Q: What does DFT (r2SCAN) give for Ti2PtAg (space group P4/mmm)?
A: The electronic density of states near the Fermi level (within about 0.2 eV) is 1.184 states/eV per atom, the mean Fermi speed is 3.733 10⁵ m/s, the intraband plasma frequency ω$_{p}$ (isotropic average) is 5.739 eV, the free-carrier plasma energy in the ab plane is 5.630 eV, the intraband plasma energy for polarisation parallel to the c axis is 5.951 eV and the directionally averaged resistivity–mean free path product is 6.672 10⁻¹⁶ Ω m².

Q: What does vdW-DF3-opt2 give for MgHgSn$_{2}$As$_{4}$ (magnesium mercury tin arsenide) (space group I$\bar{4}$, #82)?
A: The ΔE$_{mix}$ vs. I$\bar{4}$2d HgSnAs$_{2}$ and I$\bar{4}$2d MgSnAs$_{2}$ is 2.531 meV per atom.

Q: What does DFT (r2SCAN) give for fluorite-type ErH2 (+2% biaxial strain in (110), no Poisson relaxation)?
A: The total magnetic moment per atom is 0.92 μB per atom.

Task: estimate the DFT-PBEsol result for SnHgCu$_{2}$Se$_{2}$Te$_{2}$ (space group Fmm2, #42) (+0.5% strain applied along the [010] axis).
Answer: lowest optical phonon frequency at Γ (imaginary shown as negative) 33.31 cm^-1

Q: What does M05 give for HgCd$_{2}$SSe$_{2}$ (space group Cmc2$_{1}$, #36)?
A: The calculated band gap is 2.38 eV.

Q: What does MACE-MPA-0 (machine-learned potential) give for BaIrGe$_{2}$ (barium iridium germanide) (space group R$\bar{3}$m, #166)?
A: The arithmetic mean of the Voigt and Reuss shear moduli is 21.17 GPa, the isotropic Young's modulus in the Voigt–Reuss–Hill (VRH) scheme is 58.24 GPa, the elastic tensor component C$_{11}$ is 137.5 GPa, the elastic tensor component C$_{12}$ is 78.49 GPa, the elastic tensor component C$_{13}$ is 44.36 GPa and the elastic tensor component C$_{33}$ is 108.2 GPa.

Q: What does hybrid DFT (HSE06) give for ordered GaAs$_{0.5}$Sb$_{0.5}$ (space group Cm, #8) (+1.5% strain applied along the [100] axis)?
A: The calculated band gap is 0.67 eV.
In the lab, unstrained GaAs0.5Sb0.5 (alloy, F-43m) shows a band gap of 0.81 eV.

Task: estimate the DFT (LDA) result for CsK$_{2}$Rb$_{2}$F$_{5}$ (cesium potassium rubidium fluoride) (space group C2/m, #12) (remark: doubtful: it includes the strain energy of another functional's geometry).
Answer: E$_{f}$ -2.87 eV per atom